First-principles data

r²SCAN gives TiP2O7 (P21) a hole band mass in a direction inclined at 4° to [100] of 4.1 m_0, a m_h* (∥ b) of 14 m_0 and a m_h at 4° to the (001) plane normal of 24 m_0.
r2SCAN+rVV10 gives C19H16BrNO (P21) a m_h at 14° to [001] of 6.4 m_0, a m_h at 14° to the (100) plane normal of 12 m_0 and a m_h* (∥ b) of 40 m_0.
r2SCAN+rVV10 gives InSnTe3 (P-31m) a m_h (∥ ab) of 1.6 m_0 and a hole mass parallel to the c-axis of 0.35 m_0.
r²SCAN predicts that BaNiUS4 (P-1) has a hole band mass in a direction inclined at 10° to [100] of 1.0 m_0, a hole mass 5° off [01−1] of 4.6 m_0 and a hole mass 15° off [1−1−1] of 23 m_0.
r2SCAN+U+rVV10 gives Tl6CoCl8 (R-3m) a m_h (∥ ab) of 0.74 m_0 and a hole mass parallel to the c-axis of 0.76 m_0.
r²SCAN predicts that Pb2(BO3)Br (P321) has a m_h (∥ ab) of 1.2 m_0 and a hole mass parallel to the c-axis of 1.8 m_0.
r2SCAN+rVV10 gives BaAs (P-6m2) a m_h (∥ ab) of 1.4 m_0 and a hole mass parallel to the c-axis of 0.67 m_0.
r2SCAN+rVV10 predicts that Cs2RhBr4F2 (I4/mmm) has a m_h (∥ ab) of 0.87 m_0 and a hole mass parallel to the c-axis of 44 m_0.
r2SCAN+rVV10 predicts that GdYCBr2 (P3m1) has a m_h (∥ ab) of 1.2 m_0 and a hole mass parallel to the c-axis of 20 m_0.
r²SCAN gives InVO4-III an a-axis hole mass m_h,a of 1.4 m_0, a m_h* (∥ b) of 2.2 m_0 and a hole mass parallel to the c-axis of 2.3 m_0.
r²SCAN gives beta-NaLiSO4 (P31c) a m_h (∥ ab) of 43 m_0 and a hole mass parallel to the c-axis of 24 m_0.
r2SCAN+U predicts that Li2PbMnF6 (R3) has a m_h (∥ ab) of 33 m_0 and a hole mass parallel to the c-axis of 47 m_0.